Simulation summary

Task: estimate the r²SCAN+rVV10, without spin-orbit coupling, averaged at 300 K, over all directions result for MgZnS2 (I-42d).
Answer: avg. m_h* 1.12 mₑ

Task: estimate the r²SCAN, averaged at 300 K, over all directions result for Ca2BeN2 (P21/c).
Answer: avg. m_h* 1.26 mₑ